Within rev-vdW-DF2, Ta(110) with one top-layer Ta atom replaced by Cu (remark: this method missed its lab check on pure metals) is found to have a substitution energy (Cu taken from solid Cu, Ta returned to solid Ta) of 0.05 eV and a segregation energy (from the like site 4.6 Å deep, negative if this site is favored) of -0.57 eV.

Within optB88-vdW//rev-vdW-DF2, the conversion of adsorbed Ti(NH)F<sub>3</sub> to adsorbed Ti(HF)NF<sub>2</sub> on the N/Ti-terminated TiN(100) surface (remark: this method puts whole depositions too far uphill; a bond is so stretched that an adsorbate may be little more than its pieces) is found to have a reaction energy (each species adsorbed separately) of 2.32 eV.

the aqueous cleavage of the Si-O bond of Si(CH2Cl)(OH)2-OSiH3 (a cluster model of a low-k film or a silane's monolayer) by OH⁻ (3 additional explicit water molecules, 1 M etchant, associative mechanism) was studied in LC-ωPBE-D3(BJ)/SMD//B3LYP-D4 (remark: this method missed its lab check), where its Gibbs energy of the reactant complex relative to the separated reactants (25 °C) equals -6.3 kJ/mol, its Gibbs energy of the first transition state relative to the separated reactants (Si-O forms and H transfer, 25 °C) equals 50.5 kJ/mol, its Gibbs energy of the intermediate relative to the separated reactants (adduct, 25 °C) equals 14.9 kJ/mol, its Gibbs energy of the second transition state relative to the separated reactants (Si-O breaks, 25 °C) equals 39.3 kJ/mol and its Gibbs energy of the product complex relative to the separated reactants (25 °C) equals -9.1 kJ/mol.

extra H atom at an interstitial site near the amorphous Al<sub>2</sub>O<sub>3</sub>/amorphous InGaZn<sub>4</sub>O<sub>7</sub> interface (z = 1.5 Å into a-Al<sub>2</sub>O<sub>3</sub> (z = 0 at interface 2), nearest bonded atoms 1 O at q = +1 and 2 In at q = -1, ε<sub>F</sub> = ε<sub>VBM</sub> of a-InGaZn<sub>4</sub>O<sub>7</sub>, μ set by molecular H<sub>2</sub>) was studied in HISS (remark: one site in one model; not checked against measurements), where its formation energy (charge +1) equals -3.29 eV.

A Ga atom (neighbours O at 1.82, 1.84, 1.87 and 1.89 Å; nearest metal Ga at 3.14 Å; 4.43 Å from the defect) at an O vacancy (charge +1; the missing O was bonded to 1 In, 1 Ga and 1 Zn; nearest metals Ga at 1.6 Å, Zn at 2.4 Å, In at 3.3 Å, Zn at 3.3 Å and Zn at 3.4 Å) in amorphous InGaZnO4 of low density (5.24 g/cm³) was studied in DFT-r2SCAN (remark: not checked against measurements; a learned potential made the glass; this method's Ga and In couplings were 30 to 70% too small in two measured radicals; the isotropic part lacks core polarization; this form is never the stable one in HSE06), where its isotropic ⁶⁹Ga hyperfine coupling equals 86.5 MHz, its principal ⁶⁹Ga hyperfine value (smallest in size) equals 83.2 MHz, its principal ⁶⁹Ga hyperfine value (middle in size) equals 83.8 MHz and its principal ⁶⁹Ga hyperfine value (largest in size) equals 92.5 MHz.

A C atom (bonded to 3 H and N; one of 8 alike) of gaseous tetrakis(dimethylamino)germane (Ge(NMe2)4) (isolated gas-phase molecule) was studied in PBEsol ΔSCF on r²SCAN+rVV10 geometries, where its core-level C 1s binding energy (from the vacuum level, calibrated to one measured line) equals 290.96 eV and its core-level C 1s binding-energy shift (relative to C bonded to 4 H in gaseous CH4) equals 0.12 eV.

Within HISS, H_i in a-In-Ga-Zn-O (In:Ga:Zn = 4:2:3) (site mean) (remark: a learned potential made the glass; not checked against measurements) is found to have a transition level below conduction band (+1/-1, counting only the hydride at -1) of -0.68 eV.

CF<sub>4</sub>/anatase-TiO<sub>2</sub>(101), clean surface (intact molecule, surface coverage 0.86 nm^-2) was studied in rev-vdW-DF2//r²SCAN+rVV10 (remark: not checked against measurements), where its adsorption energy (negative if bound) equals -0.20 eV.

atomic Cl adsorbed on Si/Ti-terminated C54-TiSi2(131) (axes a < b < c) was studied in r²SCAN+rVV10//rev-vdW-DF2 (remark: the same calculation in rev-vdW-DF2 missed its lab check), where its adsorption energy (negative if bound) equals -4.34 eV and its formation energy (against HCl(g) and H2(g)) equals -2.08 eV.

the gas-phase reaction WF2 → WF + F was studied in a collision-limit estimate on PBE0-D3(BJ) (remark: not checked against measurements; spin-orbit coupling is treated only roughly; a ground state's spin is unsure), where its log10 of an upper bound on the high-pressure rate constant in s⁻¹ (200 °C) equals -43.9, its log10 of an upper bound on the high-pressure rate constant in s⁻¹ (300 °C) equals -33.1 and its log10 of an upper bound on the high-pressure rate constant in s⁻¹ (400 °C) equals -25.6.

Within B2GP-PLYP-D3(BJ)//ωB97X-D3(BJ), the gas-phase electron-impact dissociative ionization e + SiHFBr<sub>2</sub> → SiHBr<sub>2</sub>⁺ + F + 2e (remark: not checked against measurements) is found to have a thermochemical threshold energy at 0 K of 14.02 eV.

MoO2Cl2 adsorbed on a full inhibitor layer of butanethiol (bound by BuSH + OH* → C4H9S* + H2O; 3.1 per nm²), less one molecule per cell, on amorphous Ta<sub>2</sub>O<sub>5</sub> with 4.7 OH/nm² (1.27 nm² supercell) was studied in transition-state theory on optB88-vdW//r²SCAN+rVV10 (remark: not checked against measurements; one patch of a glass that a learned potential made; the slab has a lower form; with estimated vibrations), where its Arrhenius activation energy of molecular desorption (400 °C) equals 0.99 eV, its log10 of the rate constant of molecular desorption in s⁻¹ (250 °C) equals 8.0, its log10 of the rate constant of molecular desorption in s⁻¹ (400 °C) equals 10.1 and its log10 of the rate constant of molecular desorption in s⁻¹ (550 °C) equals 11.5.

The N–C complex (NO–CO) in low quartz (SiO<sub>2</sub>) (charge +1, C1 symmetry, local vibrational mode: the highest of 2, mainly a stretch of N-C) was studied in DFT-r2SCAN (remark: its lab check passed, but had no case like this), where its isotope shift of the harmonic wavenumber (¹⁵N in place of ¹⁴N at the defect's N) equals -20.5 cm-1 and its isotope shift of the harmonic wavenumber (¹³C in place of ¹²C at the defect's C) equals -29.2 cm-1.

Within PBE0-D3(BJ)//ωB97X-D3(BJ), gaseous WO2(OMe)2 (name: dimethoxodioxotungsten) (remark: not checked against measurements) is found to have a vertical ionization energy of 10.45 eV, an adiabatic ionization energy of 9.91 eV, an adiabatic electron affinity of 0.80 eV and an anion vertical detachment energy of 2.13 eV.

an M-phase (P21/c) HfO<sub>2</sub> (001) film with 6 layers of metal ions and vacuum on both sides (NH substituted for O on both faces, 1 per face per 26 Å² cell) was studied in r²SCAN+rVV10 (remark: not checked against measurements), where its mean bond length in cation layer 1 (counted from the surface, mean of both faces) equals 2.074 Å, its mean bond length in cation layer 2 (counted from the surface, mean of both faces) equals 2.118 Å and its mean bond length in cation layer 3 (counted from the surface, mean of both faces) equals 2.122 Å.

Within RPBE at r²SCAN's lattice, a C-for-Si substitution (CSi) in beta-Si<sub>3</sub>N<sub>4</sub> (charge +1, Cs symmetry, local vibrational mode: the 2nd highest of 2) is found to have a harmonic wavenumber of 1197 cm-1.

orthorhombic Sr-In compound SrIn in Fdd2 (crystal structure from r2SCAN, cell edges c, a, b in order of increasing length) was studied in r²SCAN + Boltzmann transport with a constant mean free path (remark: not checked against measurements; its Fermi surface is small, so slight doping could change this greatly), where its transverse orbital magnetoresistance Δρ/ρ (averaged over three axes, with field times mean free path at 100 T nm) equals 3.9 %, its transverse orbital magnetoresistance Δρ/ρ (averaged over three axes, with field times mean free path at 1000 T nm) equals 140 %, its longitudinal orbital magnetoresistance Δρ/ρ (averaged over three axes, with field times mean free path at 100 T nm) equals 1.2 % and its longitudinal orbital magnetoresistance Δρ/ρ (averaged over three axes, with field times mean free path at 1000 T nm) equals 21 %.

the reaction Ru(cyclo[C(CHCH3)CHCHCHCH])* → Ru* + cyclo[C(CHCH3)CHCHCHCH]* on Ru/Si-terminated CsCl-type RuSi(110) was studied in r²SCAN+rVV10//rev-vdW-DF2 (remark: the same calculation in rev-vdW-DF2 missed its lab check), where its activation barrier from the adsorbed reactant equals 2.04 eV.

Within r²SCAN-D4//ωB97X-D3(BJ), the gas-phase abstraction CuCl + SiCl3 → Cu + SiCl4 (remark: the same calculation in ωB97M-V missed its lab check on activation energies; the saddle lies below the separated products) is found to have an activation enthalpy at 298 K (from separated reactants, doublet path) of -81.8 kJ/mol.

Within scalar-relativistic LDA, an isolated pair of neutral Ag and Os atoms (lowest electronic state found, classical scattering by the repulsive part of the potential, by centre-of-mass energy) (remark: not checked against measurements) is found to have a momentum-transfer cross section (at 100 eV) of 5.13 Å², a momentum-transfer cross section (at 300 eV) of 3.40 Å², a momentum-transfer cross section (at 1000 eV) of 2.02 Å² and a momentum-transfer cross section (at 3000 eV) of 1.15 Å².

Within r²SCAN on r²SCAN+rVV10 geometries, a surface Ru atom (bonded to 9 Ru, and to Cl of the adsorbate; 1.2 Å below the adsorbate-free surface's top heavy atom; one of 2 alike) beside intact adsorbed TaCl5 on 0.25 ML O(hcp)/Ru(0001)-(2×2) (0.99 nm⁻² coverage) is found to have a Bader charge of Ru (ground state) of 0.10 e and a Bader charge of Ru (with the core hole, counting its charge) of -0.19 e.

the gas-phase abstraction MoO2Cl2 + H → MoO2Cl + HCl was studied in transition-state theory with Eckart tunneling on ωB97M-V//ωB97X-D3(BJ) (remark: not checked against measurements; a lower saddle may exist), where its log10 of the reaction probability per collision (100 °C, high-pressure limit) equals -4.7, its log10 of the reaction probability per collision (200 °C, high-pressure limit) equals -4.2, its log10 of the reaction probability per collision (300 °C, high-pressure limit) equals -3.8 and its log10 of the reaction probability per collision (400 °C, high-pressure limit) equals -3.5.

Within ωB97M-V//r²SCAN+rVV10, the reaction PhSH → SPh* + H* (by S-H scission; PhSH = benzenethiol) on amorphous Al2O3 with 7.2 OH per nm² (1.11 nm² cell) (remark: r2SCAN+rVV10 missed its lab check on barriers; one patch of a glass that a learned potential made; the slab has a lower form) is found to have an activation barrier (from the adsorbed state) of 0.90 eV and a transition-state energy (relative to the separated reactants) of -0.23 eV.

Ag diffusion via vacancies in cubic Ni-Al compound NiAl in Pm-3m (substitutional on the Ni site, paired with V_Ni) was studied in PBEsol on r²SCAN geometries (remark: not checked against measurements), where its solute-vacancy binding energy (positive if they attract) equals 0.07 eV.

a 0°-aligned WSe<sub>2</sub>/WSe<sub>2</sub> bilayer (bottom layer AbA, top layer BcB) (ε<sub>xx</sub> = ε<sub>yy</sub> = -2%, atomic planes listed from the bottom, A/B/C for anions and a/b/c for cations) was studied in optB86b-vdW (remark: not checked against measurements), where its valence band maximum relative to the vacuum above equals -5.193 eV and its conduction band minimum relative to the vacuum above equals -3.884 eV.

Within DFT (LDA), Ruddlesden-Popper Ca3Hf2O7 (stress-free, space group Cmc21, the ideal Ruddlesden-Popper cell's axes a ≤ b) (remark: the same calculation in PBEsol on the r2SCAN+rVV10 structure missed its lab check) is found to have an optical permittivity along a of 4.26, an optical permittivity along b of 4.26 and an optical permittivity along c of 4.17.

A B-for-P substitution (BP) in B3 AlP (defects of charge -2 at 1×10²⁰ cm⁻³, 300 K, single-mode relaxation time approximation, no scattering by free electrons or holes) was studied in r²SCAN + T-matrix and Boltzmann transport (remark: this method missed its lab check on dopants that give free carriers; the defect's scattering is probably a little low), where its phonon frequency (below which 50% of the heat is carried) equals 2.8 THz and its phonon mean free path (below which 50% of the heat is carried) equals 240 nm.

Within r²SCAN+rVV10, single Li atom on suspended graphene with one C vacancy and N substituted at all 3 rim sites (remark: this method missed its lab check) is found to have a binding energy (at its deepest site, against the free atom, positive if bound) of 4.84 eV, an energy relative to the free atom (at the transition state for passing through) of -3.76 eV, an energy relative to bulk Li (at its deepest site) of -3.21 eV, an energy relative to bulk Li (at the transition state for passing through) of -2.14 eV, an energy relative to an adatom on the pristine sheet (at its deepest site) of -3.45 eV and an energy relative to an adatom on the pristine sheet (at the transition state for passing through) of -2.38 eV.

A Ru interstitial (Ru<sub>i</sub>) in t-ZrO<sub>2</sub> was studied in DFT-HSE06 (remark: a lower state may be missing; this method missed its lab check on levels), where its zero phonon line (electron capture at charge +3) equals 3.51 eV, its relaxation energy (electron capture at charge +3) equals 0.93 eV, its mean phonon energy (electron capture at charge +3) equals 71 meV, its lower bound on the Huang Rhys factor (electron capture at charge +3) equals 13.2, its classical barrier to nonradiative capture (electron capture at charge +3) equals 1.79 eV and its emission peak if radiative (electron capture at charge +3) equals 2.58 eV.

gaseous SiClBr2 (name: dibromochlorosilyl radical) was studied in ωB97X-D3(BJ), where its Hirshfeld charge on the Si atom equals 0.25 e, its Hirshfeld charge on the Cl atom equals -0.10 e, its Hirshfeld charge on each Br atom equals -0.07 e, its Hirshfeld spin population on the Si atom equals 0.63, its Hirshfeld spin population on the Cl atom equals 0.11 and its Hirshfeld spin population on each Br atom equals 0.13.

N on C's site at the intrinsic stacking fault on (111) in SiC in F-43m (charge +1) was studied in r²SCAN (VASP), where its Bader charge of N (on the site nearest the fault plane) equals -2.3 e, its shortest N-Si distance (on the site nearest the fault plane) equals 1.912 Å, its displacement of N off its site (on the site nearest the fault plane) equals 0.00 Å, its Bader charge of N (far from the fault) equals -2.3 e, its shortest N-Si distance (far from the fault) equals 1.909 Å and its displacement of N off its site (far from the fault) equals 0.00 Å.

Within DD-RSH-CAM, a Ru interstitial (Ru<sub>i</sub>) in Si (remark: a lower state may be missing; a charge may not be stable; this method missed its lab check) is found to have a highest stable charge of 1 e and a lowest stable charge of 0.00 e.